Computed values

formula & system & method & remark & core-level Cu 2p3/2 binding energy (from the Fermi level, calibrated to one measured line) [eV] & core-level Cu 2p3/2 binding-energy shift (relative to the substrate's own line) [eV] \\
\hline
bare Cu(111) & surface Cu atom (bonded to 9 Cu, and to Cl of the adsorbate; 0.1 Å above the adsorbate-free surface's top heavy atom; one of 6 alike) beside reacted GaCl3 (split into ClGa (on Cu) and 2 × Cl (on Cu)), coverage 1.14 per nm² & RPBE ΔSCF on r2SCAN+rVV10 geometries & its lab check passed, but had no case like this; other products may be lower & 932.57 & -0.24 \\